{"formula": "Co2GeSi", "sg": "P21", "case": "+0.75% shear strain between [010] and [001]", "xc": "GGA-PBEsol", "strain-induced change in total energy [meV per atom]": 0.218, "τ_shear [GPa]": 0.831}